DFT results

[HSE06] Sr₂MgZn(112̄0) surface (R3m), d_slab = 9.5 Å: density of states within about 0.2 eV of the Fermi level = 0.860 states/eV per atom
[PBEsol] HgZn₃SeTe₃ (Amm2), In_Zn (next to 1 Se and 3 Te), 1/12 substitution: substitution energy = 0.79 eV
[rev-vdW-DF2] SrZn2Al6 (P4/mmm), neutral Zn vacancy, 36-atom cell: density of states within about 0.4 eV of the Fermi level = 0.418 states/eV per atom
[PBEsol] Ca₆RuO₈ (I4/mmm) (remark: doubtful: the average over energy may be far from the value at the Fermi level itself, and can even change the other way): density of states within about 0.4 eV of the Fermi level = 0.264 states/eV per atom, spin polarisation near the Fermi level = -95.81 %
[PBEsol] Hf₃ZrMn₄Rh₄Ge₄ (P4̄3m): shear modulus (Hill average) = 85.54 GPa, Young's modulus (Hill average) = 225.9 GPa, highest zone-centre vibration of the computed cell = 259.8 cm⁻¹, energy of mixing from ZrMnRhGe and HfMnRhGe in the F-43m structure = -0.370 meV/atom, Poisson's ratio (Hill average) = 0.320, longitudinal speed of sound in a polycrystal = 5.351 km/s
[PBEsol] CaMnNiP₂ (I4̄m2): formation energy = -0.87 eV/atom
[WC] hexagonal ditantalum nitride (P3̄1m): density of states within about 0.4 eV of the Fermi level = 0.374 states/eV per atom
[PBEsol] BaSbO₃ (R3̄): electron effective mass = 0.28 m_e
[HSE06+D3(BJ)] Zr5P2Se4 (C2/m), Pb substituting for Zr (site 1 of 3), 1 in 15: substitution energy = 4.00 eV
[LDA] IrRh (R3̄m), Va_Rh⁰, 32-atom simulation cell: density of states within about 0.4 eV of the Fermi level = 1.197 states/eV per atom
[vdW-DF2] Mn₂FeCo₂Ni₇ (P4mm): density of states within about 0.4 eV of the Fermi level = 1.136 states/eV per atom, spin polarisation near the Fermi level = 11.59 %, largest spin moment on one atom = 2.993 μB
[GAM] In2Ga2BAs5 (I-4m2), C substituting for B, 1 in 5 (remark: doubtful: it includes the strain energy of another functional's geometry): substitution energy = 2.36 eV